Simulation summary

Calculations on isopropoxodimethylaluminium adsorbed on a full inhibitor layer of (dimethylamino)trimethylsilane (bound by SiMe3(NMe2) + H* → SiC3H9* + C2H7N; 2.7 per nm²) on amorphous Al2O3 with 7.2 OH per 100 Å² of surface (surface cell area 1.11 nm²) with transition-state theory on r²SCAN+rVV10 (remark: not checked against measurements; one patch of a glass that a learned potential made; the slab has a lower form; with estimated vibrations) yield a Arrhenius activation energy of molecular desorption (250 °C) of 1.25 eV, a log10 of the prefactor of molecular desorption in s⁻¹ (250 °C) of 23.1, a log10 of the rate constant of molecular desorption in s⁻¹ (150 °C) of 8.2, a log10 of the rate constant of molecular desorption in s⁻¹ (250 °C) of 11.0 and a log10 of the rate constant of molecular desorption in s⁻¹ (350 °C) of 13.0.
Calculations on pivalic acid adsorbed on non-crystalline Si3N4 with 4.3 surface NH2 and 4.3 surface NH per square nanometer (surface cell area 1.16 nm²) with transition-state theory on optB88-vdW//r²SCAN+rVV10 (remark: not checked against measurements; one patch of a glass that a learned potential made; the slab has a lower form) yield a Arrhenius activation energy of molecular desorption (250 °C) of 1.07 eV, a log10 of the rate constant of molecular desorption in s⁻¹ (150 °C) of 5.1, a log10 of the rate constant of molecular desorption in s⁻¹ (250 °C) of 7.5, a log10 of the rate constant of molecular desorption in s⁻¹ (350 °C) of 9.2 and a log10 of the rate constant of molecular desorption in s⁻¹ (450 °C) of 10.4.